First-principles data

## Hf3MgN6Sc2 [No. 12]
DFT-r2SCAN results
position of the reflectivity dip: 540 nm
reflectance at the dip minimum: 2 %

## N6Ru2Sr5 [No. 15], Ru-99 Moessbauer spectrometry
DFT-r2SCAN results
Ru Mössbauer isomer shift with respect to ruthenium metal: 0.20 mm/s
eQV_zz(Ru): -0.42 mm/s
electric field gradient (EFG) Vzz at ruthenium nuclei: -5.40 ×10²¹ V/m²
EFG asymmetry (Ru): 0.92

## alluaudite-type H2Mn3NaO12P3
DFT-HSE06 results
theoretical direct band gap: 4.97 eV

## NaBaYCl6 [P-31c]
r²SCAN+rVV10 results
energy spacing of the two uppermost valence bands: 0.00 eV